Computed values

Crystal & Space group & Case & Theory & Remark & Substitution energy [eV] \\
\hline
Zn$_3$LaMg$_2$ & P6/mmm & Cu at the Mg position, 1 in 12 & PET-MAD-S 1.6 (machine-learned potential) & - & -0.2 \\
ε-indium monoselenide & P$\bar{6}$m2 & Ir at the In position (site 2 of 2), 1 in 16 & r2SCAN+D3(BJ) & doubtful & 3.0 \\
Ga$_6$NiCa & P4/mmm & Cd at the Ga position (5-fold site), 1 in 24 & DFT (LDA) & doubtful: it includes the strain energy of another functional's geometry & 0.6 \\
wurtz-stannite copper zinc silicon sulfide & - & Cd at the Si position, 1 in 4 & optB88-vdW & doubtful: it includes the strain energy of another functional's geometry & 1.5 \\
TiLi$_2$TeO$_6$ & R3 & Ta at the Ti position, 1 in 4 & hybrid DFT (HSE06) & doubtful: it includes the strain energy of another functional's geometry & 1.3 \\
RbK2Cu3As2 & R-3m & P substituting for As, 1 in 8 & WC & doubtful: it includes the strain energy of another functional's geometry & -0.2 \\
NiCrP & P$\bar{6}$2m & As at the P position (9-fold site), 1 in 9 & DFT (r2SCAN) & - & 1.0 \\
NbS & P-3m1 & Sc substituting for Nb, 1 in 18 & DFT (r2SCAN) & doubtful: it includes the strain energy of another functional's geometry & -2.1 \\
Sn$_2$AgAu$_7$Sb$_2$ & C2/m & Ge at the Sn position, 1 in 8 & DFT (PBEsol) & - & 0.3 \\
Ca3Ta3WN8 & R-3m & O substituting for N (6-fold site), 1 in 16 & hybrid DFT (HSE06) & - & -1.8 \\
SnIn$_3$Zn$_4$Ba$_2$ & P$\bar{4}$m2 & Al at the Zn position (site 2 of 3), 1 in 16 & r2SCAN+SOC & - & 0.0 \\
ZrYSb & I4/mmm & Bi at the Sb position, 1 in 10 & PET-OMat-S (machine-learned potential) & - & 0.8 \\
SnZnAgZr & Pmmm & Cd at the Sn position, 1 in 8 & hybrid DFT (HSE06) & - & 0.8 \\
ramsdellite TiO2 & Pnma & Re substituting for Ti, 1 in 8 & hybrid DFT (HSE06) & - & 5.8 \\
β-MoSi2 & P6222 & Cd substituting for Si, 1 in 18 & PET-OMat-S (machine-learned potential) & - & 2.1 \\
distrontium cuprate & Immm & Pt at the Cu position, 1 in 5 & PET-MAD-S 1.6 (machine-learned potential) & - & 0.3 \\
chalcopyrite-type CuPN$_2$ & - & Fe at the P position, 1 in 8 & DFT (PBEsol) & doubtful & 1.9 \\
germanium difluoride & P2$_1$2$_1$2$_1$ & Bi at the Ge position, 1 in 8 & DFT (LDA) & doubtful: it includes the strain energy of another functional's geometry & 1.2 \\
C15 Cr$_2$Ti & - & Ca at the Cr position, 1 in 16 & hybrid DFT (HSE06) & - & 5.3 \\
Pd$_5$MnS & P4/mmm & Mg at the Mn position, 1 in 4 & DFT (r2SCAN) & - & -0.6 \\
GaIn$_7$Se$_5$S$_3$ & - & Ge at the In position (site 1 of 7) in a sheet, 1 in 14 & DFT (PBEsol) & - & 1.4 \\
Al$_6$P$_2$AsSb$_3$ & P3m1 & Se at the Sb position (site 1 of 3), 1 in 12 & DFT (PBEsol) & doubtful & -0.7 \\
Ti$_2$CaO$_4$ & Cmcm & Ta at the Ti position, 1 in 12 & vdW-DF3-opt1 & doubtful: it includes the strain energy of another functional's geometry & 2.2 \\
Ga$_8$Te$_2$Se$_5$S & P1 & Cl at the Te position (site 2 of 2), 1 in 4 & r2SCAN+D3(BJ) & - & 0.0 \\
Ga$_4$PtIr$_3$ & P4/mmm & Zn at the Ga position (14-fold site), 1 in 16 & DFT (r2SCAN) & - & 0.1 \\
Mo$_2$CaO$_4$ & Imma & W at the Mo position, 1 in 8 & DFT (PBEsol) & doubtful: the cell isn't fully relaxed & 0.5 \\
InPt$_8$Ca$_3$ & R3m & Sn at the In position, 1 in 4 & BEEF-vdW & doubtful: it includes the strain energy of another functional's geometry & 0.4 \\
CoCaSi & P4/nmm & Mn at the Co position, 1 in 8 & WC & doubtful: it includes the strain energy of another functional's geometry & 0.5 \\
FeBe$_4$Si & F$\bar{4}$3m & Mn at the Fe position, 1 in 8 & DFT (LDA) & - & 0.8 \\
Rh$_3$BaGe$_2$ & Imma & Ga at the Ge position, 1 in 12 & DFT (PBEsol) & - & 0.3 \\
Al$_6$AsP$_5$ & Cm & Ge at the P position (site 2 of 3), 1 in 15 & PET-OMat-S (machine-learned potential) & - & 2.2 \\
ordered K$_{0.4}$Li$_{0.6}$I & C2/m & Zn at the Li position (4-fold site), 1 in 9 & DFT (PBEsol) & - & 3.0 \\